First-principles data

HSE06 predicts that K2SeI6 in I4/m has a calculated band gap of 1.8 eV.
r²SCAN predicts that MoMn₄Ga in F4̄3m has a quadrupole coupling size (Mn) of 29.5 MHz, a highest NQR line (Mn) of 8.31 MHz, a field gradient Vzz (Ga) of -0.98 ×10²¹ V/m², a field gradient's asymmetry (Ga) of 0.00, a quadrupole coupling size (Ga) of 4.07 MHz and a highest NQR line (Ga) of 2.03 MHz.
r²SCAN gives Zr₄N in Pm3̄m a states at the Fermi level per eV per atom of its element (Zr 4d) of 0.84 and a states at the Fermi level per eV per atom of its element (N 2p) of 0.044.
r2SCAN+U predicts that Rb3Co2PaO6 in C2/m has a volume of 15 Å³ per atom.
r²SCAN predicts that AgVTeO₆ in P3̄1c has a hole mass (in the ab plane) of 1.7 m_e and a hole mass (along c) of 1.2 m_e.
r2SCAN+rVV10 predicts that CaAgBi2 in P4/mmm has a field gradient Vzz (Bi) of 68.2 ×10²¹ V/m², a field gradient's asymmetry (Bi) of 0.53, a quadrupole coupling size (Bi) of 696 MHz and a highest NQR line (Bi) of 113 MHz.
Experiment gives NaCaAlSi2O7 (sodium melilite, P-421m) a refractive index of 1.58 (at 589 nm, in the basal plane) and a refractive index of 1.575 (at 589 nm, along c). r2SCAN shifted to the HSE06 gap gives NaCaAlSi₂O₇ in Cmm2 a refractive index at 589 nm (along a) of 1.60, a refractive index at 589 nm (along b) of 1.61 and a refractive index at 589 nm (along c) of 1.62.
r²SCAN predicts that ThNiSiH in P3m1 has an absorption of a small sphere in water (400 to 700 nm) of 13 μm²/μm³ and an absorption of a small sphere in water (700 to 1350 nm) of 9.0 μm²/μm³.
r²SCAN gives Cu₄AgSn in F4̄3m a mean Bader charge (Cu) of -0.09 e, a mean Bader charge (Ag) of -0.02 e and a mean Bader charge (Sn) of 0.40 e.
r²SCAN predicts that BeIn₂S₄ in I4̄2m has a mean Bader basin volume (Be) of 2.0 Å³, a mean Bader basin volume (In) of 18.6 Å³ and a mean Bader basin volume (S) of 30.1 Å³.
r2SCAN+rVV10 gives the 119Sn Mössbauer effect in AuSnGeTe₃ in P2₁/m an isomer shift against CaSnO3 or SnO2 (Sn) of 3.16 mm/s, a quadrupole splitting (Sn) of 0.49 mm/s, a field gradient Vzz (Sn) of -5.83 ×10²¹ V/m² and a field gradient's asymmetry (Sn) of 0.24.
r2SCAN+U gives Li₅Ni₇O₁₂ in C2 an energy above hull of 18 meV/atom and a density of 5.21 g/cm³.
r²SCAN gives Hf₂MoPt in P4/mmm an elastic constant (C11) of 274 GPa, an elastic constant (C12) of 163 GPa, an elastic constant (C13) of 120 GPa, an elastic constant (C33) of 301 GPa, an elastic constant (C44) of 61.0 GPa and an elastic constant (C66) of 66.5 GPa.
r²SCAN predicts that Sc₂CoPdC in P4/mmm has a shear modulus of 66.3 GPa, a Young's modulus of 171 GPa, a Poisson ratio of 0.29, a density of 5.94 g/cm³, a hydrostatic bulk modulus of 135 GPa and a universal anisotropy index of 1.2.
r²SCAN predicts that Sc2O2S in P-3m1 has a distance to the next valence band of 0.00 eV.
r²SCAN predicts that Y₂ScRhGa₃Ge₂ in Amm2 has a field gradient Vzz (Y) of 2.43 ×10²¹ V/m², a field gradient's asymmetry (Y) of 0.34, a field gradient Vzz (Sc) of 1.10 ×10²¹ V/m², a field gradient's asymmetry (Sc) of 0.09, a quadrupole coupling size (Sc) of 5.84 MHz and a highest NQR line (Sc) of 1.25 MHz.